Simulation summary

Q: What does r2SCAN+rVV10 give for a freestanding ZrO2 membrane with (111) faces and 3 cation layers, derived from the cubic Fm-3m polymorph (adsorbate-free, no symmetry breaking allowed) (remark: not checked against measurements; keeps its phase only while its symmetry is held)?
A: The surface energy per unit area (mean of both faces) is 1.27 J m⁻², the energy measured from that of the bulk P21/c monoclinic structure is 730.7 meV per cation, the E_rel with respect to the lowest minimum located for this film is 20 meV per cation and the abs(E_vac(top face) − E_vac(bottom face)) is 0.00 eV.

Task: estimate the HSE06 on r2SCAN+rVV10 geometries result for a free-standing (001) slab of polar orthorhombic (Pca21) Hf0.5Zr0.5O2 with 8 cation layers (P ∥ c, alternating Hf/Zr planes, 2 H2O(ads) per face and 1 H⁺ moved (P+ face → P− face) per 26 Å²) (remark: not checked against measurements).
Answer: surface energy per unit area (mean of both faces, relative to the crystal and free H2O at 0 K) -0.10 J m⁻², relative energy ΔE taking the bulk m-phase (P21/c) and isolated H2O at 0 K as zero 45.7 meV per cation and relative energy of the parent bulk polymorph, referenced to bulk monoclinic P21/c 67.1 meV per cation

Q: What does r2SCAN on r2SCAN+rVV10 geometries give for a free-standing (001) film of 8 cation layers cut from polar orthorhombic (Pca21) HfO2 (polar axis c, 1×2 cell, with 1 × (O²⁻ added on the positive face and O²⁻ taken off on the negative face) per 52 Å² cell) (remark: not checked against measurements)?
A: The surface energy per unit area (mean of both faces) is 2.09 J m⁻², the energy measured from that of the bulk P21/c monoclinic structure is 489.1 meV per cation, the relative energy of the parent bulk polymorph, referenced to bulk monoclinic P21/c is 61.7 meV per cation and the E_vac at the face with positive polarisation charge referenced to E_vac at the face with negative polarisation charge is -0.01 eV.

Q: What does r2SCAN+rVV10 give for a free-standing (11-20) film of 5 cation layers cut from α (corundum, R-3c) Al2O3 (indexed on a 4.8 × 4.8 × 13.0 Å cell, bare) (remark: not checked against measurements)?
A: The surface energy per unit area (mean of both faces) is 2.53 J m⁻², the energy relative to the bulk α (corundum, R-3c) phase is 561.8 meV per cation and the abs(E_vac(top face) − E_vac(bottom face)) is 0.00 eV.

Task: estimate the HSE06 on r2SCAN+rVV10 geometries result for a free-standing (110) film of 4 cation layers cut from rutile (P42/mnm) TiO2 (2×1 cell, with 1 NH3 taken up on each face per 38 Å² cell) (remark: not checked against measurements).
Answer: surface energy per unit area (mean of both faces, relative to the crystal and free NH3 at 0 K) 0.10 J m⁻² and binding energy per adsorbed NH3 relative to the pristine film (negative for favorable binding) -0.898 eV

Q: What does r2SCAN+rVV10//rev-vdW-DF2 give for the (10-12) surface of TaSi2 (P6422) (outer planes as cut: TaSi/Si/Si/Si at depths of 0.0/0.4/0.8/0.9 Å) (remark: not checked against measurements)?
A: The surface energy per unit area (at mid-range chemical potentials) is 2.96 J m⁻².

Task: estimate the LDA on rescaled PBEsol geometries result for the (5 5 -1) surface of RuAl (Pm-3m) (unreconstructed, vicinal to (110), second lowest-energy edge termination in PBEsol at midway chemical potentials, whose least coordinated atom is Ru with 7 neighbours, with 0.5 fewer Al atoms per period than the crystal and its terraces would have) (remark: not checked against measurements).
Answer: surface energy per unit area (chemical potentials midway between the pure elements' limits) 3.03 J m⁻²

Q: What does r2SCAN+rVV10//rev-vdW-DF2 give for a (111) slab of TiSi2 (Fddd) (outer planes as cut: Si/Si/Si/Ti at depths of 0.0/0.3/1.2/1.5 Å, axes: 4.8 × 8.3 × 8.5 Å) (remark: not checked against measurements)?
A: The surface energy per unit area (at mid-range chemical potentials) is 2.19 J m⁻².